Calculated properties

Mg2Cu4S3Te3 (P3m1) by PBEsol → crystallographic density Dx 4.836 g/cc, avg. NN distance rNN 2.329 Å, cell parameter a 3.892 Å, c 20.46 Å, average distance from the Cu site to its 4 nearest neighbors 2.428 Å
Sn3TeSe3S2 (R3) by PBEsol → crystallographic density Dx 5.570 g/cc, avg. NN distance rNN 2.663 Å, cell parameter a 6.602 Å, c 18.60 Å, average distance from the Sn site to its 6 nearest neighbors 2.711 Å
HgCdSnSe2S2 (C2) by PBEsol → crystallographic density Dx 5.756 g/cc, avg. NN distance rNN 2.493 Å, cell parameter a 8.153 Å, b-axis lattice constant 11.02 Å, c 5.842 Å, β (conventional cell) 134.0 deg
AlPO4 (aluminum orthophosphate) (I-4) by PBEsol → crystallographic density Dx 2.141 g/cc, avg. NN distance rNN 1.568 Å, cell parameter a 5.050 Å, c 7.417 Å, average distance from the Al site to its 4 nearest neighbors 1.743 Å; vs experiment: AlPO4 (phase not stated): density = 2566 kg/m³, or 2.566 g/cm³ (298 K)